DFT results

- MnP-type palladium monosilicide [Pnma]: PET-MAD-S 1.6 (machine-learned potential) formation enthalpy -0.5 eV/atom [measured: formation enthalpy -57.8 kJ/mol, or -0.3 eV/atom]
- GaTe, sheet: r2SCAN (remark: doubtful: it includes the strain energy of another functional's geometry) formation enthalpy -0.4 eV/atom